First-principles data

Crystal, Symmetry, Case, Method, Total magnetic moment per atom [μB per atom]
SnMn3 (0001) surface, P63/mmc, 6.4 Å slab, PBEsol, 1.48